First-principles data

compound, space group, theory, result
Sr5GeSi2, I4/mcm, r2SCAN, percentage of solar radiation absorbed by an opaque slab 59 %; daylight transmittance of a 10 nm film 27 %; width of the photon-energy range with hyperbolic dispersion 0.00 eV; mean imaginary part of the interband dielectric function from 800 to 2500 nm 7.0
GeS (germanium(II) sulfide), Pmma, r²SCAN+rVV10, percentage of solar radiation absorbed by an opaque slab 76 %; daylight transmittance of a 10 nm film 83 %; width of the photon-energy range with hyperbolic dispersion 0.00 eV; mean imaginary part of the interband dielectric function from 800 to 2500 nm 4.9
PtNiCa2P2, Pmc21, r2SCAN, percentage of solar radiation absorbed by an opaque slab 55 %; daylight transmittance of a 10 nm film 30 %; width of the photon-energy range with hyperbolic dispersion 0.00 eV; mean imaginary part of the interband dielectric function from 800 to 2500 nm 11
AuYGe, P63mc, r2SCAN, percentage of solar radiation absorbed by an opaque slab 46 %; daylight transmittance of a 10 nm film 13 %; width of the photon-energy range with hyperbolic dispersion 0.00 eV; mean imaginary part of the interband dielectric function from 800 to 2500 nm 13
MoTe2 (molybdenum(IV) telluride), C2/m, r²SCAN+rVV10, percentage of solar radiation absorbed by an opaque slab 59 %; daylight transmittance of a 10 nm film 30 %; width of the photon-energy range with hyperbolic dispersion 0.00 eV; mean imaginary part of the interband dielectric function from 800 to 2500 nm 10
SnAg2BaTe4, I222, r²SCAN+rVV10, percentage of solar radiation absorbed by an opaque slab 68 %; daylight transmittance of a 10 nm film 43 %; width of the photon-energy range with hyperbolic dispersion 0.00 eV; mean imaginary part of the interband dielectric function from 800 to 2500 nm 1.1
SrZnAs2, Pnma, r2SCAN, percentage of solar radiation absorbed by an opaque slab 64 %; daylight transmittance of a 10 nm film 43 %; width of the photon-energy range with hyperbolic dispersion 0.00 eV; mean imaginary part of the interband dielectric function from 800 to 2500 nm 7.3
MgSrGe, P-62m, r2SCAN, percentage of solar radiation absorbed by an opaque slab 48 %; daylight transmittance of a 10 nm film 17 %; width of the photon-energy range with hyperbolic dispersion 0.00 eV; mean imaginary part of the interband dielectric function from 800 to 2500 nm 4.4
InBi, P63mc, r²SCAN+rVV10, percentage of solar radiation absorbed by an opaque slab 54 %; daylight transmittance of a 10 nm film 20 %; width of the photon-energy range with hyperbolic dispersion 0.00 eV; mean imaginary part of the interband dielectric function from 800 to 2500 nm 7.7
BaCaSn, P-62m, r2SCAN, percentage of solar radiation absorbed by an opaque slab 55 %; daylight transmittance of a 10 nm film 30 %; width of the photon-energy range with hyperbolic dispersion 0.00 eV; mean imaginary part of the interband dielectric function from 800 to 2500 nm 7.9
AuGaTe2, Ibam, r²SCAN+rVV10, percentage of solar radiation absorbed by an opaque slab 64 %; daylight transmittance of a 10 nm film 40 %; width of the photon-energy range with hyperbolic dispersion 0.00 eV; mean imaginary part of the interband dielectric function from 800 to 2500 nm 0.64
Sr2CaGeO, P4/mmm, r2SCAN, percentage of solar radiation absorbed by an opaque slab 64 %; daylight transmittance of a 10 nm film 41 %; width of the photon-energy range with hyperbolic dispersion 0.00 eV; mean imaginary part of the interband dielectric function from 800 to 2500 nm 7.4
Ba3Zr2O6, I4/mmm, r2SCAN, percentage of solar radiation absorbed by an opaque slab 81 %; daylight transmittance of a 10 nm film 85 %; width of the photon-energy range with hyperbolic dispersion 0.00 eV; mean imaginary part of the interband dielectric function from 800 to 2500 nm 4.0
GaBa5Br5, C2/m, r²SCAN+rVV10, percentage of solar radiation absorbed by an opaque slab 78 %; daylight transmittance of a 10 nm film 72 %; width of the photon-energy range with hyperbolic dispersion 0.00 eV; mean imaginary part of the interband dielectric function from 800 to 2500 nm 7.1
VS2 (vanadium(IV) sulfide), R-3m, r²SCAN+rVV10, percentage of solar radiation absorbed by an opaque slab 57 %; daylight transmittance of a 10 nm film 37 %; width of the photon-energy range with hyperbolic dispersion 0.00 eV; mean imaginary part of the interband dielectric function from 800 to 2500 nm 22
HfTiAs2Te2, Imm2, r2SCAN, percentage of solar radiation absorbed by an opaque slab 49 %; daylight transmittance of a 10 nm film 26 %; width of the photon-energy range with hyperbolic dispersion 0.00 eV; mean imaginary part of the interband dielectric function from 800 to 2500 nm 29
BaCu2P4, Fddd, r2SCAN, percentage of solar radiation absorbed by an opaque slab 61 %; daylight transmittance of a 10 nm film 30 %; width of the photon-energy range with hyperbolic dispersion 0.00 eV; mean imaginary part of the interband dielectric function from 800 to 2500 nm 7.0
ZrCu2Na2Se4, C2/m, r2SCAN, percentage of solar radiation absorbed by an opaque slab 69 %; daylight transmittance of a 10 nm film 49 %; width of the photon-energy range with hyperbolic dispersion 0.00 eV; mean imaginary part of the interband dielectric function from 800 to 2500 nm 1.4
ZnC, P63/mmc, r²SCAN+rVV10, percentage of solar radiation absorbed by an opaque slab 47 %; daylight transmittance of a 10 nm film 62 %; width of the photon-energy range with hyperbolic dispersion 1.42 eV; mean imaginary part of the interband dielectric function from 800 to 2500 nm 9.5
AlSr2LiSi2, Ibam, r2SCAN, percentage of solar radiation absorbed by an opaque slab 57 %; daylight transmittance of a 10 nm film 25 %; width of the photon-energy range with hyperbolic dispersion 0.00 eV; mean imaginary part of the interband dielectric function from 800 to 2500 nm 5.7
Sn3AgBa2, Fmmm, r2SCAN, percentage of solar radiation absorbed by an opaque slab 55 %; daylight transmittance of a 10 nm film 30 %; width of the photon-energy range with hyperbolic dispersion 0.00 eV; mean imaginary part of the interband dielectric function from 800 to 2500 nm 18
HfTe, P-6m2, r2SCAN, percentage of solar radiation absorbed by an opaque slab 52 %; daylight transmittance of a 10 nm film 29 %; width of the photon-energy range with hyperbolic dispersion 0.00 eV; mean imaginary part of the interband dielectric function from 800 to 2500 nm 20
BiAu2Ba2Sb, P-6m2, r²SCAN+rVV10, percentage of solar radiation absorbed by an opaque slab 56 %; daylight transmittance of a 10 nm film 24 %; width of the photon-energy range with hyperbolic dispersion 0.00 eV; mean imaginary part of the interband dielectric function from 800 to 2500 nm 9.3
half-Heusler PbAuDy, -, r2SCAN, percentage of solar radiation absorbed by an opaque slab 47 %; daylight transmittance of a 10 nm film 16 %; mean imaginary part of the interband dielectric function from 800 to 2500 nm 14
CuPtCa2N, P4/mmm, r2SCAN, percentage of solar radiation absorbed by an opaque slab 53 %; daylight transmittance of a 10 nm film 21 %; width of the photon-energy range with hyperbolic dispersion 0.00 eV; mean imaginary part of the interband dielectric function from 800 to 2500 nm 12
LaPdBi, P63mc, r²SCAN+rVV10, percentage of solar radiation absorbed by an opaque slab 52 %; daylight transmittance of a 10 nm film 19 %; width of the photon-energy range with hyperbolic dispersion 0.00 eV; mean imaginary part of the interband dielectric function from 800 to 2500 nm 9.3
Bi2Pt2ZrMg, I-42d, r2SCAN, percentage of solar radiation absorbed by an opaque slab 53 %; daylight transmittance of a 10 nm film 21 %; width of the photon-energy range with hyperbolic dispersion 0.00 eV; mean imaginary part of the interband dielectric function from 800 to 2500 nm 15
Zn2Ag2Ca3Sb4, P-3m1, r²SCAN+rVV10, percentage of solar radiation absorbed by an opaque slab 58 %; daylight transmittance of a 10 nm film 19 %; width of the photon-energy range with hyperbolic dispersion 0.02 eV; mean imaginary part of the interband dielectric function from 800 to 2500 nm 1.1
IrYP, P213, r2SCAN, percentage of solar radiation absorbed by an opaque slab 50 %; daylight transmittance of a 10 nm film 21 %; mean imaginary part of the interband dielectric function from 800 to 2500 nm 26
Cu6InO8, Fm-3m, r2SCAN, percentage of solar radiation absorbed by an opaque slab 74 %; daylight transmittance of a 10 nm film 66 %; mean imaginary part of the interband dielectric function from 800 to 2500 nm 7.2
NiCa3P4, Immm, r2SCAN, percentage of solar radiation absorbed by an opaque slab 68 %; daylight transmittance of a 10 nm film 51 %; width of the photon-energy range with hyperbolic dispersion 0.00 eV; mean imaginary part of the interband dielectric function from 800 to 2500 nm 4.6
BaPd3O4, Pm-3n, r2SCAN, percentage of solar radiation absorbed by an opaque slab 59 %; daylight transmittance of a 10 nm film 46 %; mean imaginary part of the interband dielectric function from 800 to 2500 nm 15